Simulation summary

Within HSE06 (partly with r2SCAN force constants) + T-matrix, Fe on In's site in zinc-blende InAs in F-43m (neutral, 5 unpaired electrons) (remark: not checked against measurements; leaves out scattering by the defect's spin or reorientation) is found to have a ν_res for phonon scattering of 2.5 THz.
Within r2SCAN, Li interstitial migration in moly disilicide in I4/mmm (remark: not checked against measurements; may not be converged with the cell's size) is found to have an E_sol of Li at the highest saddle point (μ_Li = E_bulk) of 5.39 eV.
the gas-phase reaction Al(NEtMe)3 → AlH(NEtMe)2 + MeN=CHMe was studied in r2SCAN-D4//PBE0-D3(BJ) (remark: not checked against measurements; the saddle lies below the separated products), where its ΔH‡_298K for a single step equals 136.3 kJ/mol.
thermal ALD of WSi2 on Si-terminated tetragonal WSi2(112) from WOCl4, then Si3H8 (doses: 10 Pa for 2 s then 100 Pa for 10 s, with 5 s purges) was studied in a mean-field microkinetic model on RPBE//rev-vdW-DF2 (worse than guessing on published processes) (remark: this model missed its lab check; some by-products' volatility is assumed; saturation is unsure, as dense layers rebuild the surface; no growth of WSi2, with solid SiO2 favoured; that may be false, as this functional puts deposition too far uphill; not yet steady), where its net per-cycle Si growth at 300 °C equals -0.063 atoms/nm² and its net per-cycle W growth at 300 °C equals 0.023 atoms/nm².
SiClN(CH3)2/Ti5Si3(0001) with mixed Si/Ti termination was studied in RPBE//rev-vdW-DF2 (remark: the same calculation in rev-vdW-DF2 missed its lab check; the program warned about an electronic state; some starts fell apart, so it may be short-lived), where its ΔEf (references: CH4(g), NH3(g), SiH4(g), HCl(g), H2(g)) equals 0.04 eV.
the gas-phase dissociative ionization e⁻ + IrCp(CO)(NMe3) → IrCp(NMe3)⁺ (rearranged) + CO + 2 e⁻ was studied in ωB97M-V//ωB97X-D3(BJ) (remark: not checked against measurements), where its thermochemical reaction threshold ΔE(0 K) equals 7.99 eV.
Within ωB97X-D3(BJ), the exit-channel complex of the gas-phase MoF6 + Zn(C2H5)2 → Mo(C2H5)F5 + Zn(C2H5)F ligand exchange (singlet state) is found to have a Zn-F internuclear distance for the bond formed in going from reactants to products of 1.98 angstrom and a zinc-fluorine bond order from Mayer analysis for the bond that the reaction forms of 0.32.
HexSH adsorbed on amorphous Si2N2O with 1.7 NH2, 3.4 OH and 3.4 NH per nm² (coverage 0.85 per nm², intact) was studied in HSE06-D3//r2SCAN+rVV10 (remark: not checked against measurements; one small patch, and a learned potential made the glass; the surface is metastable, as it has a lower form), where its ΔE_ads (negative means binding) equals -0.90 eV.
Within PBEsol, the band of the antisymmetric Si-H stretch of SiH3 bonded to Ge (2 modes per cell) at the reacting site after the step SiH3Cl(g) → SiH3* + Cl* (at the two atoms of one dimer (bare Ge and bare Ge)) on otherwise H-terminated Si(001)-2×1 (slab model with a cell area of 2.4 nm²) (remark: not checked against measurements; the product may have lower forms) is found to have an infrared band strength per cell for out-of-plane polarisation of 7.7 km/mol.
cubic (zinc blende) Ga0.75Sc0.25N with compensating V_cation and V_N at 2.08% and 2.08% of their respective sublattices (σ = 0, single SQS configuration, Ga35Sc12N47) was studied in r2SCAN (remark: the same calculation in HSE06 missed its lab check), where its calculated energy band gap (counting any defect levels) equals 1.04 eV.
Within DD-r2SCAN, interstitial H next to interstitial N in monoclinic HfO2 in P21/c (net spin 0 μB at charge +2 and 1 μB at charge +1, in a metastable form at charge +2) (remark: one charge is never the lowest (negative U)) is found to have a generalized coordinate change ΔQ, charge states +2/+1 of 5.33 amu^½ Å and a largest atomic displacement between the +2 and +1 charge states of 0.63 angstrom.
Within r2SCAN+rVV10, the band of the torsion of OH bonded to Si (mixed with the motion of the slab's own bonds; skeletal bend at Si bonded to four O; the lower in wavenumber of 2 such; one mode per cell) at the reacting site after the step O-H* + Hf(NEtMe)4 → O-Hf(NEtMe)3* + HNEtMe on amorphous SiO2 with 4.1 OH per nm² (1.5 nm² cell) (remark: not checked against measurements; one small patch, and a learned potential made the glass; the product may have lower forms; less sure, as it couples to atoms that were held) is found to have an infrared band strength per cell for out-of-plane polarisation of 0.1 km/mol.